Calculated properties

RPBE on rescaled PBEsol geometries gives adsorbed atomic F on the (111) surface of Cu (Fm-3m) (unreconstructed, with the B step (close-packed, with a triangular microfacet), on the vicinal (332) surface with terraces 11.7 Å wide, one F per 7.6 Å of step) (remark: not checked against measurements) a step binding energy (most stable step site vs. most stable terrace site, positive if the step is favored) of 0.34 eV, a change in step formation energy per unit length when F moves from a terrace site to a step site of -43 meV/Å, a dilute-limit Boltzmann estimate of log10(best step site occupancy/best terrace site occupancy) at 25 °C of 5.7, a dilute-limit Boltzmann estimate of log10(best step site occupancy/best terrace site occupancy) at 200 °C of 3.6 and a dilute-limit Boltzmann estimate of log10(best step site occupancy/best terrace site occupancy) at 400 °C of 2.5.